Simulation summary

IrMo3Zr2 (space group R-3m, no. 166), shear strain of +1.5% between the [11-20] and [1-100] directions; GGA-PBEsol; density of states within about 0.2 eV of the Fermi level: 0.763 states/eV per atom; energy relative to the unstrained cell: 0.855 meV/atom; shear stress: 1.033 GPa
Ag5Pd (space group Cmmm, no. 65), biaxially strained by +1.6% in the (100) plane; DFT-LDA; density of states within about 0.2 eV of the Fermi level: 0.285 states/eV per atom
Zr2NaSbTe2 (space group R-3m, no. 166); HSE; density of states within about 0.2 eV of the Fermi level: 0.294 states/eV per atom
LaAg5 (space group F-43m); PBEsol+D3; density of states within about 0.2 eV of the Fermi level: 0.513 states/eV per atom
GaTa (space group Cmcm, no. 63); r2SCAN+D3(BJ); density of states within about 0.2 eV of the Fermi level: 0.211 states/eV per atom; mean Fermi velocity: 5.139 10⁵ m/s; Drude plasma energy (mean over directions): 3.448 eV; resistivity times mean free path, ρλ (mean over directions): 26.51 10⁻¹⁶ Ω m²
zirconium(IV) telluride (space group R-3m, no. 166); HSEsol+SOC; density of states within about 0.2 eV of the Fermi level: 0.183 states/eV per atom; mean Fermi velocity: 4.847 10⁵ m/s
AgIrCaBaN (space group Imma, no. 74), biaxially strained by +0.5% in the (001) plane; r²SCAN; density of states within about 0.2 eV of the Fermi level: 0.403 states/eV per atom; energy relative to the unstrained cell: 0.696 meV/atom; mean in-plane stress, positive in tension: 0.990 GPa
Ag2Lu (space group I4/mmm, no. 139); optB88-vdW; density of states within about 0.2 eV of the Fermi level: 0.363 states/eV per atom; mean Fermi velocity: 6.561 10⁵ m/s
molybdenum triboride (space group R-3m, no. 166); r²SCAN; density of states within about 0.2 eV of the Fermi level: 0.113 states/eV per atom
ordered Nb0.4Ta0.6 (space group C2/m, no. 12); BLYP; density of states within about 0.2 eV of the Fermi level: 1.518 states/eV per atom
Hf3VC4 (space group Pmmm); LAK; density of states within about 0.2 eV of the Fermi level: 0.277 states/eV per atom
Ta2Se (space group P4/nmm), -1.6% uniaxial strain along [110]; HSE06+D3(BJ); density of states within about 0.2 eV of the Fermi level: 0.393 states/eV per atom; energy relative to the unstrained cell: 4.952 meV/atom; uniaxial stress, positive in tension: -5.886 GPa
CuNiTe (space group F-43m, no. 216), biaxially strained by -3% in the (001) plane; HSE; density of states within about 0.2 eV of the Fermi level: 0.379 states/eV per atom; mean Fermi velocity: 7.703 10⁵ m/s; energy relative to the unstrained cell: 6.706 meV/atom; mean in-plane stress, positive in tension: -2.389 GPa
antiperovskite InSc3N (space group Pm-3m, no. 221), [111] axis strained by -3%, remaining dimensions unchanged; r2SCAN+D3(BJ); density of states within about 0.2 eV of the Fermi level: 0.446 states/eV per atom; energy relative to the unstrained cell: 12.50 meV/atom; uniaxial stress, positive in tension: -7.892 GPa
AgAuScY (space group P4mm, no. 99); WC; density of states within about 0.2 eV of the Fermi level: 0.741 states/eV per atom; mean Fermi velocity: 4.266 10⁵ m/s
InHf3B (space group Pm-3m, no. 221); optB88-vdW; density of states within about 0.2 eV of the Fermi level: 0.502 states/eV per atom
Au2CuAg (space group Pmm2, no. 25); r2SCAN+rVV10; density of states within about 0.2 eV of the Fermi level: 0.276 states/eV per atom; mean Fermi velocity: 10.96 10⁵ m/s
TlOsOCl4 (space group C2/m, no. 12); HSE; density of states within about 0.2 eV of the Fermi level: 0.300 states/eV per atom
Al6CoSr (space group P4/mmm, no. 123); HSE; density of states within about 0.2 eV of the Fermi level: 0.310 states/eV per atom
Nb2Ni (space group I4/mcm), +2.4% biaxial strain in the (100) plane; vdW-DF3-opt2; density of states within about 0.2 eV of the Fermi level: 1.214 states/eV per atom
Ni3Nb2Mg (space group P4/mmm, no. 123), biaxially strained by +0.8% in the (001) plane; r²SCAN; density of states within about 0.2 eV of the Fermi level: 0.720 states/eV per atom; energy relative to the unstrained cell: 1.367 meV/atom; mean in-plane stress, positive in tension: 1.773 GPa
IrBa2O4 (space group I4/mmm, no. 139), uniaxial [110] strain of -1.5%; optB88-vdW; density of states within about 0.2 eV of the Fermi level: 0.554 states/eV per atom; energy relative to the unstrained cell: 1.863 meV/atom; uniaxial stress, positive in tension: -2.724 GPa
PdLa3Ba (space group Pm-3m, no. 221), lattice fixed to that of BaSr3Pd; HSE; density of states within about 0.2 eV of the Fermi level: 1.839 states/eV per atom
Ga4AsBi3 (space group P-43m, no. 215); HISS; density of states within about 0.2 eV of the Fermi level: 0.012 states/eV per atom; shear modulus (Hill average): 33.40 GPa; Young's modulus (Hill average): 82.81 GPa; elastic constant C11: 84.77 GPa; elastic constant C12: 37.09 GPa; elastic constant C44: 41.88 GPa